DFT results

Q: What does mBJ give for PbBi2SnO6 in R32?
A: The calculated energy band gap is 1.70 eV.

Q: What does WC give for RuCuAl4 in P21/m?
A: The calculated energy band gap is 0.00 eV.